{"formula": "La3MgCu2", "sg": "No. 123", "xc": "r2SCAN meta-GGA", "lanthanum 5d density of states at the Fermi energy per eV per lanthanum atom": 1.24, "lanthanum 4f density of states at the Fermi energy per eV per lanthanum atom": 0.12, "copper 3d density of states at the Fermi energy per eV per copper atom": 0.14}
{"formula": "La2Co3As4", "sg": "No. 115", "xc": "r2SCAN meta-GGA", "lanthanum 5d density of states at the Fermi energy per eV per lanthanum atom": 0.37, "lanthanum 4f density of states at the Fermi energy per eV per lanthanum atom": 0.081, "cobalt 3d density of states at the Fermi energy per eV per cobalt atom": 0.60, "arsenic 4s density of states at the Fermi energy per eV per arsenic atom": 0.020, "arsenic 4p density of states at the Fermi energy per eV per arsenic atom": 0.18}
{"formula": "V5AlC2", "sg": "No. 71", "xc": "r2SCAN meta-GGA", "avg. Bader vol. (V) [Å³]": 10.8, "avg. Bader vol. (Al) [Å³]": 14.8, "avg. Bader vol. (C) [Å³]": 11.3}
{"formula": "Mn3Am2Sb4S12", "sg": "No. 12", "xc": "r2SCAN meta-GGA", "average net Bader charge per Mn atom [e]": 1.30, "average net Bader charge per Am atom [e]": 1.67, "average net Bader charge per Sb atom [e]": 1.29, "average net Bader charge per S atom [e]": -1.03}
{"formula": "TlNiNpS3", "sg": "No. 11", "xc": "r2SCAN meta-GGA", "total DOS at the Fermi energy calculated with SOC [per eV per atom]": 0.26}
{"formula": "Sc4SnN3", "sg": "P63/mmc", "case": "119Sn Mössbauer spectrum", "xc": "r2SCAN meta-GGA", "δ_IS (Sn, rel. to CaSnO3 or SnO2) [mm/s]": 2.12, "Sn quadrupole splitting [mm/s]": 2.63, "electric field gradient (EFG) V_zz at tin nuclei [×10²¹ V/m²]": -31.7, "asymmetry parameter η of the Sn EFG tensor": 0.00}
{"formula": "Fr2LiCeI6", "sg": "No. 225", "xc": "HSE06 hybrid DFT", "calculated lowest direct bandgap [eV]": 4.06}
{"formula": "ScCoPdSn", "sg": "No. 216", "xc": "r2SCAN meta-GGA", "net magnetic moment μ [μ_B/atom]": 0.0}
{"formula": "CaYIn", "sg": "No. 156", "xc": "r2SCAN meta-GGA", "formation energy [eV/atom]": -0.5}
{"formula": "CsIr2Sb2", "sg": "No. 139", "xc": "r2SCAN+rVV10", "intraband plasma frequency [eV]": 3.13, "root mean square (RMS) electron velocity on the Fermi surface [×10⁵ m/s]": 6.00, "interconnect figure of merit ρλ [×10⁻¹⁶ Ω m²]": 30.6, "minimum plasma frequency [eV]": 1.76, "largest principal plasma frequency [eV]": 3.62, "ρλ product along the best axis [×10⁻¹⁶ Ω m²]": 22.7}
{"formula": "antiperovskite Ca3GeN", "xc": "r2SCAN meta-GGA", "wavelength of the reflectance dip [nm]": 620, "R at the reflectance dip [%]": 10}
{"formula": "Na5PaO5", "sg": "No. 12", "xc": "r2SCAN meta-GGA", "hole eff. mass (7° from ab-plane normal) [m₀]": 1.8, "hole mass 7° off the a-axis [m₀]": 3.8, "hole effective mass along b [m₀]": 7.9}
{"formula": "Sr8PtSi2O14", "sg": "C2", "xc": "r2SCAN meta-GGA", "m_e* along c [m₀]": 1.4, "electron effective mass along [010] [m₀]": 37}
{"formula": "KFeZrSe3", "sg": "No. 11", "xc": "r2SCAN+rVV10", "net magnetic moment μ [μ_B/atom]": 0.0}
{"formula": "ZrTe3", "sg": "No. 63", "xc": "r2SCAN+rVV10", "avg. Bader vol. (Zr) [Å³]": 15.0, "avg. Bader vol. (Te) [Å³]": 35.0}
{"formula": "Hf6CoAs2", "sg": "P-62m", "xc": "r2SCAN meta-GGA", "average net Bader charge per Hf atom [e]": 0.97, "average net Bader charge per Co atom [e]": -2.10, "average net Bader charge per As atom [e]": -1.87}
{"formula": "α-Mg2V2O7", "sg": "No. 14", "xc": "HSE06 hybrid DFT", "calculated lowest direct bandgap [eV]": 4.80, "calculated fundamental gap including spin–orbit effects [eV]": 4.78}
{"formula": "gamma-Co2SiO4", "xc": "HSE06 hybrid DFT", "calculated lowest direct bandgap [eV]": 3.63}
{"formula": "Fe3Zn4", "sg": "P63/m", "xc": "r2SCAN meta-GGA", "avg. Bader vol. (Fe) [Å³]": 12.5, "avg. Bader vol. (Zn) [Å³]": 13.0}
{"formula": "Ni3AlGe", "sg": "No. 2", "xc": "r2SCAN meta-GGA", "NN Ni–Ge separation [Å]": 2.39, "distance between nearest nickel atoms [Å]": 2.39, "NN Ni–Al separation [Å]": 2.40}
{"formula": "LiTh2Si2", "sg": "No. 127", "xc": "r2SCAN meta-GGA", "average net Bader charge per Li atom [e]": 0.85, "average net Bader charge per Th atom [e]": 1.16, "average net Bader charge per Si atom [e]": -1.59}
{"formula": "Y2Pt6ZnB", "sg": "No. 166", "xc": "r2SCAN meta-GGA", "imaginary dielectric function ε_2 (interband only) at 0.5 eV": 38, "imaginary dielectric function ε_2 (interband only) at 0.75 eV": 29, "imaginary dielectric function ε_2 (interband only) at 1 eV": 25, "imaginary dielectric function ε_2 (interband only) at 1.25 eV": 25, "imaginary dielectric function ε_2 (interband only) at 1.5 eV": 24, "imaginary dielectric function ε_2 (interband only) at 2 eV": 23}
{"formula": "Rh6GaAl5", "sg": "Cmmm", "xc": "r2SCAN meta-GGA", "unscreened Drude ħω_p [eV]": 4.91, "lowest bare plasma energy over all polarisations [eV]": 4.79, "energy of the lowest-lying plasmon [eV]": 19.80, "solar absorptance at zero transmittance [%]": 48, "luminous transmittance of a 10 nm thick film [%]": 33, "spectral width of the hyperbolic regime [eV]": 0.00}
{"formula": "CsNpOsO6", "sg": "Imma", "xc": "r2SCAN meta-GGA", "formation energy [eV/atom]": -2.2}
{"formula": "CaAg6In6", "sg": "No. 71", "xc": "r2SCAN meta-GGA", "Ag 4d orbital occupancy per atom": 9.8, "band center ε_4d − E_F of occupied Ag states [eV]": -5.30, "In 5s orbital occupancy per atom": 1.3, "band center ε_5s − E_F of occupied In states [eV]": -5.55, "In 5p orbital occupancy per atom": 2.4, "band center ε_5p − E_F of occupied In states [eV]": -3.14}
{"formula": "AgAu5", "sg": "No. 189", "xc": "r2SCAN meta-GGA", "reflectivity (450 nm) [%]": 50, "reflectivity (550 nm) [%]": 57, "reflectivity (633 nm) [%]": 87, "reflectivity (650 nm) [%]": 89}
{"formula": "Na2AgSrF8", "sg": "No. 2", "xc": "r2SCAN meta-GGA", "mean atomic volume [Å^3/atom]": 14}
{"formula": "CaYAsSe", "sg": "No. 160", "xc": "r2SCAN+rVV10", "mean atomic volume [Å^3/atom]": 25}
{"formula": "Cs2BeSe2", "sg": "No. 65", "xc": "HSE06 hybrid DFT", "calculated E_g [eV]": 3.7}
{"formula": "C7H4O2ClF", "sg": "No. 2", "xc": "r2SCAN+rVV10", "average net Bader charge per C atom [e]": 0.33, "average net Bader charge per H atom [e]": 0.25, "average net Bader charge per O atom [e]": -1.24, "average net Bader charge per Cl atom [e]": -0.19, "average net Bader charge per F atom [e]": -0.69}
{"formula": "ZnAl2Te2Se2", "sg": "No. 1", "xc": "r2SCAN+rVV10", "stiffness coefficient c24 [GPa]": -8.1, "stiffness coefficient c25 [GPa]": 0.7, "stiffness coefficient c26 [GPa]": 0.7, "stiffness coefficient c34 [GPa]": -7.3, "stiffness coefficient c35 [GPa]": -0.8, "stiffness coefficient c36 [GPa]": 0.0}
{"formula": "Li2AgInCl6", "sg": "R3", "xc": "r2SCAN shifted to the HSE06 gap", "long-wavelength refractive index": 1.83, "electronic contribution to the dielectric constant": 3.34, "refractive index at 589 nm": 1.87, "birefringence in the long-wavelength limit": 0.006, "Δn(589 nm)": 0.005, "constringence": 31}